formula & space group & method & result \\
\hline
RuO$_3$ & Immm & r²SCAN+rVV10 & cell volume per atom 12 Å3/atom \\
BaCr$_2$ReO$_6$ & P6$_3$22 & r²SCAN with spin-orbit coupling in second variation & orbital moment m$_L$ of the most magnetic atom calculated with r²SCAN -0.026 μB \\
LaZr$_3$N$_5$ & Cm & r2SCAN & calculated E$_{gap}$ 1.0 eV \\
FeAl$_2$B$_2$ & P4/mbm & PBEsol & shear modulus μ 134.1 GPa; E-modulus 331 GPa \\